First-principles data

compound & symmetry & case & method & unit-cell parameter a [angstrom] & cell length b [angstrom] & lattice parameter c [angstrom] & doped-site bond distance d$_{avg}$, averaged over the 16 nearest neighbours [angstrom] & atomic volume change ΔΩ/Ω$_0$ [%] \\
\hline
monoclinic Al$_4$Cu$_4$WTa$_3$ & No. 8 & Zr substitutional on Ta (next to 5 Al, 7 Cu, 3 Ta and 1 W), x_Zr = 11.1% & r2SCAN meta-GGA & 8.488 & 5.016 & 8.021 & 2.957 & 1.017 \\